Computed values

r2SCAN+U gives a (100)-oriented surface of HfVO4 [I41md, No. 109] (O termination above O and Hf2V2O4, from the bulk band edges) an electron affinity χ of 5.05 eV. r2SCAN predicts that a (10-11)-oriented surface of huntite-type yttrium gallium borate (2 O termination above Ga, from the bulk band edges) has an electron affinity χ of 2.46 eV.